Computed values

Pb2Sn2SeSTe2 [Pm]; PBE0-1/3+SOC (remark: doubtful: the cells may differ in a second way, such as a distortion that only some of them made, so their differences needn't come from the stated change); theoretical band gap 1.72 eV
intermetallic MgPtPdAu [#47]; DFT (PBEsol); theoretical band gap 0.00 eV
AlB2P2As [#44], under biaxial strain of +0.5% in the (100) plane; hybrid DFT (HSE06); theoretical band gap 0.92 eV
Ti2GeO [#166]; DFT (r2SCAN); theoretical band gap 0.00 eV
TaNb5S6 [P-31m], +3% biaxial strain in the (0001) plane; r2SCAN+SOC; theoretical band gap 0.00 eV
hafnium tantalum nitride (HfTa5N6) [#187]; hybrid DFT (HSE06); theoretical band gap 0.00 eV
lithium titanium tin nitride (Li4TiSnN4) [#12]; hybrid DFT (HSE06); theoretical band gap 2.48 eV
CaYPS [#160]; LC-ωPBE; theoretical band gap 5.60 eV
ruthenium aluminum germanide (Ru4Al3Ge) [#47]; HISS+SOC; theoretical band gap 0.00 eV
Al3As2Sb [P3m1]; r2SCAN0; theoretical band gap 2.20 eV
magnesium zinc tin arsenide (MgZnSn2As4) [#82], under biaxial strain of -1% in the (100) plane; hybrid DFT (HSE06); theoretical band gap 0.96 eV
thallium silver selenide (TlAgSe) [#129]; LDA (VWN); theoretical band gap 0.24 eV
intermetallic NbCuZn2 [#123]; r2SCAN+SOC; theoretical band gap 0.00 eV
In2Ga2AlSb5 [I-4m2]; hybrid DFT (HSE06); theoretical band gap 0.73 eV
InPS3Se [#1], -3% [001] uniaxial strain; evGW@r2SCAN; theoretical band gap 3.82 eV
Be2Mg2Se3Te [R3m], +2% uniaxial strain along [1-100], other dimensions held; hybrid DFT (HSE06); theoretical band gap 1.96 eV
cubic RbMgCl3; AK13; theoretical band gap 6.75 eV
rubidium silver iodide (Rb3AgI4) [#65]; TASK; theoretical band gap 4.42 eV
MgZnSe2 [R-3m], -2% biaxial strain in the (0001) plane; DFT (PBEsol); theoretical band gap 0.18 eV
intermetallic Sc2RuCo [#123]; hybrid DFT (HSE06); theoretical band gap 0.00 eV
Si5C3 [#121], -1.5% [001] uniaxial strain; SCAN; theoretical band gap 0.36 eV
barium cobalt nickel phosphide (BaCoNiP2) [#119]; r2SCAN+rVV10; theoretical band gap 0.00 eV
half-Heusler MgPtSb [#216], under biaxial strain of +1% in the (110) plane; HSE12s; theoretical band gap 0.00 eV
B4PAs2Sb [Pmm2], +0.5% biaxial strain in the (100) plane; DFT (LDA); theoretical band gap 0.65 eV